compound; space group; case; method; remark; result
La2AgSi; -; thin film exposing the (010) face, approximately 9 Å thick, indexed in the unit cell of the ordered structure; PBEsol; -; "lattice parameter along the a axis 6.186 Å; b-axis length 8.311 Å; mean nearest-neighbor separation 2.877 Å; thickness excluding van der Waals radii 6.596 Å"
TaIrO4; C2/m; -; MACE-MPA-0 (machine-learned potential); -; softest optical mode frequency at q = 0 (negative if unstable) 43.24 cm-1
TaNb2Si2; P4/mbm; neutral Ta monovacancy (V_Ta), 30-atom simulation cell; r²SCAN; -; mean density of states in a window of roughly ±0.4 eV centred on EF 0.411 states/eV per atom
RuIn3(100) surface; Pnma; 7.3 Å thick film; PBEsol; -; mean density of states in a window of roughly ±0.2 eV centred on EF 0.536 states/eV per atom
Mn3VCr3Ru; Pmmm; -; AM05; doubtful: it includes the strain energy of another functional's geometry; heat of formation 0.03 eV per atom
Mg3RuPd2Sn3; P-62m; -; PET-MAD-S 1.6 (machine-learned potential); -; heat of formation -0.45 eV per atom
PuTe2; P4/nmm; neutral Te vacancy (5-fold site), 24-atom cell; PBEsol; -; "mean density of states in a window of roughly ±0.4 eV centred on EF 2.325 states/eV per atom; spin polarisation of the electronic states near the Fermi level 94.21 %; total spin magnetic moment of the cell 42.37 Bohr magnetons; largest on-site spin moment 5.098 Bohr magnetons"
Ag13Al2Ga11O26; P-1; near pair; PBE0; -; "computed maximum gap around the Fermi energy 2.877 eV; computed occupied-unoccupied gap 2.877 eV"